Task: estimate the optB88-vdW result for TaMoN2 (space group No. 194).
Answer: density of states within about 0.2 eV of the Fermi level 0.339 states/eV per atom

Q: What does DFT (LDA) give for dichromium tritelluride (space group No. 148) (+3.6% [0001] uniaxial strain, lateral dimensions fixed) (remark: doubtful)?
A: The density of states within about 0.2 eV of the Fermi level is 0.403 states/eV per atom and the spin polarisation near the Fermi level is 20.84 %.

Q: What does rev-vdW-DF2 give for B2NSb (space group No. 164)?
A: The density of states within about 0.2 eV of the Fermi level is 0.288 states/eV per atom.

Task: estimate the DFT (PBEsol) result for PbZnSe2 (space group R-3m) (-3.6% biaxial strain in the (0001) plane, other dimensions held) (remark: doubtful).
Answer: density of states within about 0.2 eV of the Fermi level 0.082 states/eV per atom